Mg₁₂RhIn₃ (space group P4/mmm), neutral interstitial H atom, relative to the pure elements, supercell of 32 atoms
functional: OFR2
remark: doubtful: it includes the strain energy of another functional's geometry
defect formation energy: 0.03 eV

Al₃B₂P₃As₂ (space group R3m), neutral As on the Al site (next to 3 As and 1 P), relative to the pure elements, supercell of 70 atoms
functional: r2SCAN meta-GGA
defect formation energy: 2.47 eV

TaNbMoRh (space group F-43m), neutral Rh vacancy, 32-atom cell, from the pure elements
functional: PET-MAD-S 1.6 (machine-learned potential)
defect formation energy: 2.77 eV

AgCuSnTe₃ (space group P2₁/m), neutral Cu on the Te site (next to 3 Ag, 2 Sn and 1 Te), relative to the pure elements, supercell of 24 atoms
functional: r2SCAN meta-GGA
remark: doubtful: the cells may differ in a second way, such as a distortion that only some of them made, so their differences needn't come from the stated change
defect formation energy: 1.03 eV

CdHg2S3 (space group C2), neutral Hg vacancy, 24-atom cell, from the pure elements
functional: HSE06+D3(BJ)
remark: doubtful: it includes the strain energy of another functional's geometry
defect formation energy: 2.38 eV

CdSb₆S₈I₄ (space group P1̄), neutral Sb vacancy (site 2 of 3), relative to the pure elements, supercell of 38 atoms
functional: SevenNet-0 (machine-learned potential)
defect formation energy: 1.45 eV

GaS (space group C2/m), neutral Ga vacancy (site 1 of 3), 36-atom cell, S-rich
functional: HSE06+D3(BJ)
remark: doubtful: it includes the strain energy of another functional's geometry
defect formation energy: 2.28 eV

palladium ditelluride (space group Pnma), neutral interstitial C atom, supercell of 24 atoms, under tellurium-rich conditions
functional: HSE06 hybrid DFT
remark: doubtful: it includes the strain energy of another functional's geometry
defect formation energy: 3.62 eV

AgCd2AlSe4 (space group I-42m), neutral Kr interstitial, 32-atom cell, from the pure elements
functional: r2SCAN meta-GGA
defect formation energy: 2.89 eV

Be₂Hg₅Te₇ (space group Cm), neutral Te vacancy (site 1 of 7), relative to the pure elements, supercell of 42 atoms
functional: SevenNet-0 (machine-learned potential)
defect formation energy: 1.09 eV

Nb₂Rh₃Ni₃ (space group Pmmm), neutral Rh on the Ni site (next to 4 Nb, 4 Ni and 4 Rh), relative to the pure elements, supercell of 32 atoms
functional: HSE06 hybrid DFT
remark: doubtful: it includes the strain energy of another functional's geometry
defect formation energy: -0.63 eV

GaAl₇P₃As₅ (space group Pm), neutral As vacancy (site 4 of 5), relative to the pure elements, supercell of 32 atoms
functional: DFT-LDA
remark: doubtful: it includes the strain energy of another functional's geometry
defect formation energy: 4.08 eV

Ca₂Rh₃AlSi₄ (space group P4̄m2), neutral Ca self-interstitial, relative to the pure elements, supercell of 30 atoms
functional: MACE-MPA-0 (machine-learned potential)
defect formation energy: 2.84 eV

Hg₃Zn₂Se₅ (space group Cm), neutral Zn vacancy (site 1 of 2), relative to the pure elements, supercell of 30 atoms
functional: HSE06 hybrid DFT
remark: doubtful: it includes the strain energy of another functional's geometry
defect formation energy: 3.92 eV

Sn2Ge5 (space group P1), neutral Ge-on-Sn antisite (site 2 of 4), 28-atom cell, Sn-rich
functional: r2SCAN meta-GGA
defect formation energy: -0.10 eV

Ge3Si (space group P-1), neutral Ge vacancy (site 3 of 6), 32-atom cell, Si-rich
functional: DFT-LDA
remark: doubtful: it includes the strain energy of another functional's geometry
defect formation energy: 2.41 eV

Mg₄As₃ (space group I4̄3d), neutral Mg self-interstitial, supercell of 56 atoms, under magnesium-rich conditions
functional: DFT (PBEsol)
defect formation energy: 0.55 eV

β-Mn-type Pd₃Ag₂S, neutral Pd on the S site, relative to the pure elements, supercell of 24 atoms
functional: MS-PBEl
remark: doubtful: it includes the strain energy of another functional's geometry
defect formation energy: 2.06 eV

V₆AlGe (space group Pm3̄), neutral vanadium on the Ge site, relative to the pure elements, supercell of 32 atoms
functional: DFT (PBEsol)
defect formation energy: 1.14 eV

Cd₂ZnTe₃ (space group Pm), neutral Te vacancy (site 4 of 6), relative to the pure elements, supercell of 24 atoms
functional: DFT (PBEsol)
defect formation energy: 2.58 eV

SnPtS₃Te (space group P3m1), neutral Te vacancy, relative to the pure elements, supercell of 24 atoms
functional: rev-vdW-DF2
defect formation energy: -0.19 eV

AgAlGeS₄ (space group I4̄), neutral Al vacancy, relative to the pure elements, supercell of 35 atoms
functional: HSE06 hybrid DFT
remark: doubtful: it includes the strain energy of another functional's geometry
defect formation energy: 7.66 eV

Ge11C (space group C2), neutral Ge vacancy (site 4 of 6), 24-atom cell, Ge-rich
functional: HSE06 hybrid DFT
remark: doubtful: it includes the strain energy of another functional's geometry
defect formation energy: 1.79 eV

WMn₂ (space group Fd3̄m), neutral W vacancy, supercell of 24 atoms, under tungsten-rich conditions
functional: LAK
remark: doubtful: it includes the strain energy of another functional's geometry
defect formation energy: 3.31 eV